First-principles data

| crystal | case | method | remark | s-like net spin within the atom's PAW radius [electrons] | α minus β p-electron population in the atom's PAW sphere [electrons] | d-projected spin population within the atomic PAW sphere [electrons] |
|---|---|---|---|---|---|---|
| amorphous InGaZnO$_{4}$ quenched at 270 K/ps | Zn atom (neighbours O at 1.91, 1.95 and 1.96 Å; H at 1.71 Å; nearest metal Zn at 2.81 Å; 1.71 Å from the defect) at interstitial H (charge 0; as H on metal; nearest metals Zn at 1.7 Å, Zn at 1.9 Å, In at 2.7 Å, Ga at 2.9 Å and Ga at 3.1 Å) | HSE06 on r2SCAN geometries | a learned potential made the glass; the structure isn't a minimum in HSE06; this form is never the stable one in HSE06 | 0.002 | 0.033 | 0.044 |